Simulation summary

orthorhombic SnPbSb₂O₄ICl (Amm2), 1/1 superlattice | MS2 | mean electron mass 0.49 electron masses
Ni3GeTe2, sheet, two layers, turned 180°, Te over Ge | r2SCAN+D3(BJ) | lattice constant a 3.900 Å | mean distance to the nearest neighbour 2.459 Å | height between the outermost atoms 13.28 Å | spacing of the two layers' centres 8.140 Å